[r2SCAN+rVV10] Al2CaSe4 (P4/nbm, no. 125): ΔE_hull = 8 meV/atom, cohesive energy per atom = 4.32 eV per atom, ρ_calc = 3.92 g/cc
[HSE] Mn4Ca4O11 (P21, no. 4): maximum absolute site-projected moment within Mn spheres = 3.13 Bohr magnetons
[r²SCAN] Sc2Ag (I4/mmm): electric field gradient V_zz at Sc = 0.51 ×10²¹ V/m², Sc quadrupolar asymmetry parameter η_Q = 0.00, unsigned quadrupole coupling constant (QCC) of Sc = 2.74 MHz, highest pure quadrupole resonance frequency of scandium = 0.587 MHz, electric field gradient V_zz at Ag = -4.85 ×10²¹ V/m², Ag quadrupolar asymmetry parameter η_Q = 0.00
[r²SCAN] Ag3Ga3Al2 (C2/m): wavelength at the reflectance minimum = 600 nm, reflectance at the local minimum of the reflection spectrum = 70 %
[r²SCAN] Ga4Au3CuY2 (P-4m2, no. 115): per-atom electron population of the occupied Ga(4s) states = 1.2, occupied Ga 4s band center relative to the Fermi level = -6.86 eV, per-atom electron population of the occupied Ga(4p) states = 2.5, occupied Ga 4p band center relative to the Fermi level = -3.28 eV
[r²SCAN] IrFeSe4 (P21/c, no. 14): ΔH_f = -0.31 eV per atom
[r2SCAN+rVV10 shifted to the HSE06 gap] Ga2HfBr6 (P-31m): n(E ⊥ c) at 589 nm = 2.45, refractive index for 589 nm light polarised parallel to the c-axis = 2.10
[r²SCAN] InSc5 (Cmmm, no. 65): plasma frequency = 1.43 eV, root-mean-square Fermi velocity = 1.86 ×10⁵ m/s, λ × ρ_0 = 48.4 ×10⁻¹⁶ Ω m², smallest intraband plasma frequency = 1.23 eV, largest principal plasma frequency = 1.56 eV, resistivity × MFP along the best axis = 43.8 ×10⁻¹⁶ Ω m²